Calculated properties

Compound & Symmetry & Case & Method & Remark & Result \\
\hline
Ba3Ca3CdAu4 & Cm & - & PET-MAD-S 1.6 (machine-learned potential) & - & G$_{VRH}$ 13.88 GPa; polycrystalline Young's modulus (Hill) 36.70 GPa; Hill-averaged Poisson ratio 0.322; aggregate compressional wave velocity V$_P$ 2.763 km s⁻¹; isotropic aggregate V$_S$ 1.417 km s⁻¹; Debye temperature (elastic) 150.0 K \\
Cd$_2$Mg$_3$S$_3$Se$_2$ & #44 & - & r2SCAN & - & directionally averaged hole effective mass (harmonic mean) 0.554 m_0 \\
KNCO & #160 & - & G0W0+BSE & - & exciton binding energy (lowest direct state) 2.470 eV; lowest bright exciton energy 5.694 eV; index of refraction at 589 nm (excitons included) 1.454 \\
Cd4Pb3S6Se & R3m & - & r2SCAN & - & ΔE$_f$ -0.63 eV per atom \\
C$_2$F$_3$N & #14 & pressurized to 1.5 GPa & LDA & - & computed minimum direct band gap 6.767 eV \\
Cs$_2$NaCoC$_6$N$_6$ & #225 & - & MACE-MPA-0 (machine-learned potential) & - & cell volume per atom 20.8 Å³ per atom \\
Ta$_4$VFe$_5$ & #123 & - & WC & doubtful & electronic density of states near the Fermi level (within about 0.2 eV) 0.822 states/eV per atom; spin polarization near the Fermi level 63.03 %; largest local magnetic moment (spin contribution) 1.401 μ_B \\
Ag3TlZrS4 & P-43m & - & WC & - & electron effective mass m* 0.50 m_0 \\
NaLaSi$_2$O$_6$ & #123 & - & r2SCAN & - & electron effective mass m* 0.37 m_0 \\
TaWMo$_2$Co$_{12}$ & #187 & - & PET-OMat-S (machine-learned potential) & - & G$_{VRH}$ 124.9 GPa; polycrystalline Young's modulus (Hill) 318.2 GPa; single-crystal elastic constant C11 416.7 GPa; single-crystal elastic constant C12 168.6 GPa; single-crystal elastic constant C13 124.5 GPa; single-crystal elastic constant C33 439.9 GPa \\
ZnIn$_2$PbAs$_4$ & #121 & - & r2SCAN & - & cell volume per atom 27.5 Å³ per atom \\
MgAlInPbO$_6$ & #146 & - & MACE-MPA-0 (machine-learned potential) & without LO-TO splitting & highest optical phonon frequency at Γ 598 1/cm \\
SrCaSn$_2$O$_6$ & #123 & - & AM05 & - & ΔE$_f$ -2.19 eV per atom \\
CdIn$_4$Sb$_4$S & #160 & - & r2SCAN & - & cell volume per atom 33.4 Å³ per atom \\
PtCd$_{15}$ & #187 & - & PET-OMAD-S (machine-learned potential) & - & cell volume per atom 19.7 Å³ per atom \\
La$_2$AlInO$_6$ & #148 & - & MS2 & doubtful: it includes the strain energy of another functional's geometry & ΔE$_f$ -3.09 eV per atom \\
RhNiAgRu3 & Amm2 & - & MACE-MPA-0 (machine-learned potential) & - & cell volume per atom 14.4 Å³ per atom \\
Bi$_3$TeS$_2$ & #164 & - & M11 & - & computed minimum direct band gap 2.933 eV \\
Co$_4$Ni$_5$Pt & #38 & +5.4% shear deformation between [100] and [001] & HSE06 & doubtful: the cells may be in different spin or electronic states, so their differences needn't come from the stated change & net magnetic moment μ 1.23 μ_B/atom \\
Co6Al5Si & Cmmm & - & HSE06 & doubtful & cell volume per atom 11.2 Å³ per atom \\
KNiGaF$_6$ & #149 & - & LAK & doubtful: it includes the strain energy of another functional's geometry & ΔE$_f$ -2.93 eV per atom \\
Rb2Ag2ZrSe4 & C222 & - & r2SCAN & - & median energy of optical excitations 5.378 eV \\
La$_3$Mg$_4$Lu & #123 & (001)-plane biaxial strain: +0.75% & r2SCAN & - & cell volume per atom 30.1 Å³ per atom \\
MgNi2Ga & P42/mmc & - & MACE-MPA-0 (machine-learned potential) & - & ΔE$_f$ -0.32 eV per atom \\